At the DFT-r2SCAN level, a Zn atom (bonded to 4 O; 3.09 Å from the defect) at an O vacancy (charge 0; the missing O was bonded to 3 In; nearest metals In at 1.7 Å, In at 1.8 Å, In at 2.1 Å, Zn at 3.1 Å and In at 3.2 Å) in amorphous form of InGaZnO4 (remark: not checked against measurements; a learned potential made the glass; with the core hole its sign may differ) shows an initial-state chemical shift of the Zn 1s binding energy from its mean in the defect-free film of 0.14 eV and a defect-induced initial-state shift in the Zn 1s binding energy of the same atom of 0.05 eV.

At the DFT-r2SCAN level, a Zn atom (bonded to 4 O; 3.59 Å from the defect) at an O vacancy holding one H (charge +1; as H on metal; the missing O was bonded to 4 Zn; nearest metals Zn at 2.1 Å, Zn at 2.3 Å, Zn at 2.4 Å, Zn at 2.6 Å and Zn at 3.3 Å) in amorphous In-Ga-Zn-O (In:Ga:Zn = 1:1:4) (remark: not checked against measurements; a learned potential made the glass; includes a lasting rearrangement of the glass; without the cell's charged background, about 0.2 eV higher per unit of positive charge; with the core hole its sign may differ) shows an initial-state chemical shift of the Zn 1s binding energy from its mean in the defect-free film of 0.33 eV and a defect-induced initial-state shift in the Zn 1s binding energy of the same atom of 0.41 eV.

According to DFT-r2SCAN, a Zn atom (bonded to 4 O; 3.20 Å from the defect) at interstitial H (charge +1; as a hydroxyl; nearest metals Zn at 2.4 Å, In at 2.7 Å, In at 2.7 Å, Zn at 2.8 Å and In at 2.9 Å) in a-In-Zn-O (cation ratio In:Zn = 2:1) (remark: not checked against measurements; a learned potential made the glass; includes a lasting rearrangement of the glass; without the cell's charged background, about 0.2 eV higher per unit of positive charge; with the core hole its sign may differ) has an initial-state chemical shift of the Zn 1s binding energy from its mean in the defect-free film of 0.06 eV and a defect-induced initial-state shift in the Zn 1s binding energy of the same atom of -0.03 eV.

At the DFT-r2SCAN level, a Zn atom (bonded to 4 O; 3.96 Å from the defect) at an O vacancy holding two H (charge +2; as one H on metal and a hydroxyl; the missing O was bonded to 3 In; nearest metals In at 2.1 Å, In at 2.2 Å, In at 2.9 Å, Zn at 3.5 Å and In at 3.6 Å) in amorphous In-Zn oxide (In:Zn = 1:5) (remark: not checked against measurements; a learned potential made the glass; without the cell's charged background, about 0.2 eV higher per unit of positive charge; with the core hole its sign may differ) shows an initial-state chemical shift of the Zn 1s binding energy from its mean in the defect-free film of -0.23 eV and a defect-induced initial-state shift in the Zn 1s binding energy of the same atom of 0.04 eV.

According to DFT-r2SCAN, a Zn atom (bonded to 4 O; to 5 O without the defect; 3.98 Å from the defect) at an O vacancy holding two H (charge 0; as two H on metals; the missing O was bonded to 2 In and 2 Zn; nearest metals In at 2.2 Å, In at 2.2 Å, Zn at 2.6 Å, Zn at 3.1 Å and In at 3.7 Å) in amorphous In-Ga-Zn oxide (In:Ga:Zn = 2:1:2) (remark: not checked against measurements; a learned potential made the glass; with the core hole its sign may differ) has an initial-state chemical shift of the Zn 1s binding energy from its mean in the defect-free film of 0.24 eV and a defect-induced initial-state shift in the Zn 1s binding energy of the same atom of -0.02 eV.

According to DFT-r2SCAN, a Zn atom (bonded to 5 O; to 4 O without the defect; 3.87 Å from the defect) at interstitial H (charge -1; as a hydroxyl; nearest metals Ga at 2.3 Å, Zn at 2.5 Å, Ga at 2.8 Å, Zn at 2.8 Å and Ga at 2.9 Å) in amorphous In-Ga-Zn-O (In:Ga:Zn = 1:3:2) (remark: not checked against measurements; a learned potential made the glass; metals trap two of the electrons, and in HSE06 such forms are almost never as stable as charge +1; without the cell's charged background, about 0.2 eV higher per unit of positive charge; with the core hole its sign may differ) has an initial-state chemical shift of the Zn 1s binding energy from its mean in the defect-free film of -0.29 eV and a defect-induced initial-state shift in the Zn 1s binding energy of the same atom of 0.11 eV.

According to DFT-r2SCAN, a Zn atom (bonded to 4 O; 3.77 Å from the defect) at interstitial H (charge -1; as a hydroxyl; nearest metals Zn at 2.5 Å, Zn at 2.5 Å, Zn at 2.6 Å, Zn at 2.6 Å and Zn at 3.1 Å) in a-Ga-Zn-O (cation ratio Ga:Zn = 1:5) (remark: not checked against measurements; a learned potential made the glass; metals trap two of the electrons, and in HSE06 such forms are almost never as stable as charge +1; includes a lasting rearrangement of the glass; without the cell's charged background, about 0.2 eV higher per unit of positive charge; with the core hole its sign may differ) has an initial-state chemical shift of the Zn 1s binding energy from its mean in the defect-free film of -0.31 eV and a defect-induced initial-state shift in the Zn 1s binding energy of the same atom of 0.24 eV.

At the DFT-r2SCAN level, a Zn atom (bonded to 5 O; 2.55 Å from the defect) at interstitial H (charge +1; as a hydroxyl; nearest metals Ga at 2.4 Å, Zn at 2.5 Å, Ga at 3.1 Å, In at 3.2 Å and Zn at 3.7 Å) in amorphous In-Ga-Zn-O (In:Ga:Zn = 3:2:1) (remark: not checked against measurements; a learned potential made the glass; without the cell's charged background, about 0.2 eV higher per unit of positive charge; with the core hole its sign may differ) shows an initial-state chemical shift of the Zn 1s binding energy from its mean in the defect-free film of -0.35 eV and a defect-induced initial-state shift in the Zn 1s binding energy of the same atom of 0.27 eV.

According to DFT-r2SCAN, a Zn atom (bonded to 4 O; 2.58 Å from the defect) at interstitial H (charge +1; as a hydroxyl; nearest metals In at 2.3 Å, In at 2.6 Å, Zn at 2.6 Å, In at 2.6 Å and In at 2.8 Å) in amorphous In-Ga-Zn-O (In:Ga:Zn = 4:1:1) (remark: not checked against measurements; a learned potential made the glass; without the cell's charged background, about 0.2 eV higher per unit of positive charge; with the core hole its sign may differ) has an initial-state chemical shift of the Zn 1s binding energy from its mean in the defect-free film of 0.26 eV and a defect-induced initial-state shift in the Zn 1s binding energy of the same atom of 0.06 eV.

At the DFT-r2SCAN level, a Zn atom (bonded to 4 O; 3.26 Å from the defect) at interstitial H (charge -1; as H on metal; nearest metals Ga at 1.5 Å, Ga at 2.7 Å, In at 2.8 Å, Ga at 3.0 Å and Ga at 3.0 Å) in amorphous In-Ga-Zn-O (In:Ga:Zn = 1:2:1) (remark: not checked against measurements; a learned potential made the glass; usually not the lowest form at this charge; includes a lasting rearrangement of the glass; without the cell's charged background, about 0.2 eV higher per unit of positive charge; with the core hole its sign may differ) shows an initial-state chemical shift of the Zn 1s binding energy from its mean in the defect-free film of -0.21 eV and a defect-induced initial-state shift in the Zn 1s binding energy of the same atom of 0.10 eV.

At the DFT-r2SCAN level, a Zn atom (with a share of the trapped electrons; neighbours O at 2.00, 2.01 and 2.06 Å; nearest metal Ga at 2.56 Å; 1.79 Å from the defect) at an O vacancy (charge 0; the missing O was bonded to 1 Ga and 3 Zn; nearest metals Zn at 1.5 Å, Ga at 1.7 Å, Zn at 1.8 Å, Zn at 2.5 Å and Ga at 3.3 Å) in a-Ga-Zn-O (cation ratio Ga:Zn = 1:1) (remark: not checked against measurements; a learned potential made the glass; with the core hole its sign may differ) shows an initial-state chemical shift of the Zn 1s binding energy from its mean in the defect-free film of 0.98 eV and a defect-induced initial-state shift in the Zn 1s binding energy of the same atom of 0.65 eV.

According to DFT-r2SCAN, a Zn atom (bonded to 4 O; 3.97 Å from the defect) at an O vacancy (charge 0; the missing O was bonded to 3 In and 1 Zn; nearest metals Zn at 1.5 Å, In at 2.0 Å, In at 2.4 Å, In at 2.7 Å and In at 3.4 Å) in amorphous In-Ga-Zn-O (In:Ga:Zn = 3:1:2) (remark: not checked against measurements; a learned potential made the glass; includes a lasting rearrangement of the glass; with the core hole its sign may differ) has an initial-state chemical shift of the Zn 1s binding energy from its mean in the defect-free film of 0.11 eV and a defect-induced initial-state shift in the Zn 1s binding energy of the same atom of 0.11 eV.